{"compound": "ordered Mg0.5Zn0.5Se", "space_group": "I-42d", "method": "PBEsol+D3", "average volume per atom [A^3/atom]": 24}
{"compound": "CaLa2AuAl3Ge2", "space_group": "Amm2", "method": "AM05", "average volume per atom [A^3/atom]": 22}